DFT results

Within PBE+U, rutile NiF2 in P42/mnm (+1.6% uniaxial strain along [110]) is found to have a largest local spin magnetic moment μ_spin of 1.811 μB. In the lab, unstrained NiF2 (tetragonal, P42/mnm) shows an ordered moment of 2 μB (for Ni, 23 K).
Within DFT-PBEsol, a sheet of Cs2Se is found to have an average in-plane Young's modulus of the sheet of 8.04 N/m.
rhombohedral perovskite HgTiO3 in R-3c (uniaxial strain ε = +1% along [1-100]) was studied in DFT-PBE, where its directionally averaged hole effective mass (harmonic mean) equals 3.877 m_e.
Within DFT (r2SCAN), B2 MnAu in Pm-3m (+3% biaxial strain in the (111) plane, other dimensions held) is found to have a net magnetic moment μ of 0.00 μB/atom.
Pb2CGe in P-4m2 was studied in PET-OMat-S (machine-learned potential), where its bulk elastic modulus equals 54 GPa.
Within DFT (LDA), Li5AuCl6 in C2/m (using the Li5AgCl6 cell parameters) is found to have a mean nearest-neighbour (NN) spacing of 2.387 Å and an average of the 6 shortest interatomic distances from the Au site of 2.719 Å.
Ta2MoCd in Fm-3m was studied in DFT-PBEsol, where its mean atomic volume equals 17.3 Å3/atom.
Within optB88-vdW, CaPb2Ti3O9 in P4mm (remark: doubtful: it includes the strain energy of another functional's geometry) is found to have an enthalpy of formation of -3.03 eV atom⁻¹.